First-principles data

hybrid DFT (HSE06) gives Li₃BN₂ (lithium boronitride) (space group P4₂/mnm, tetragonal) an electronic contribution to the dielectric constant of 3.58, a refr. index of 1.89, a birefringence of 0.063, a sub-gap reflectivity R of 0.095 and an α_e of 6.14 Å³ per formula unit.

DFT (r2SCAN) gives Ag₂InF₅ (space group Cmcm, orthorhombic) (remark: has imaginary modes) an electronic contribution to the dielectric constant of 2.52, a refr. index of 1.59, a birefringence of 0.050, a sub-gap reflectivity R of 0.052, an α_e of 11.1 Å³ per formula unit and a highest longitudinal-optic (LO) polar mode frequency of 528 cm-1.